Calculated properties

At the PBE level, a (110) film of GaSb (about 11 Å thick) shows an ionisation energy of 4.49 eV.